rev-vdW-DF2 gives solid Cr(C8H12BN)(CO)3 (C8H12BN has SMILES C1=CB2CCCCN2C=C1) (molecular solid crystallizing in P21/c, primitive cell containing 4 formula units) (remark: this method missed its lab check on differences between like compounds; probably too high, as the crystal has no thermal expansion or disorder) a sublimation entropy at 298 K and 1 bar of 216 J/(mol K).
rev-vdW-DF2 gives the sublimation Fe2(StBu)2(NO)4(s) → Fe2(StBu)2(NO)4(g) (crystal of discrete molecules packed in C2/m, 1 f.u. in the primitive cell) (remark: this method missed its lab check on differences between like compounds; probably too high, as the crystal has no thermal expansion or disorder) a sublimation entropy at 298 K and 1 bar of 249 J/(mol K).